Computed values

crystal & system & functional & remark & result \\
\hline
β-Si$_3$N$_4$(0001) (6.0 NH$_2$/nm², 6.0 NH/nm²) after Br substitution of 6.0 NH$_2$/nm² & reaction NH2(surface) + HBr(g) → Br(surface) + NH3(g), A = 1.50 nm² per surface cell & RPBE//r2SCAN+rVV10 & not checked against measurements & coverage-averaged reaction energy, 0 → this coverage -0.26 eV; average reaction energy from 4.0 per nm² to this coverage -0.11 eV \\
bare TiN(100) following bromine adsorption, 11.2 × 10¹⁴ cm⁻² Br added & reaction HBr(g) → Br(surface) + 1/2 H2(g), A = 0.71 nm² per surface cell & rev-vdW-DF2//r2SCAN+rVV10 & not checked against measurements; a rebuilt layer, which a real surface needn't reach & coverage-averaged reaction energy, 0 → this coverage -0.92 eV \\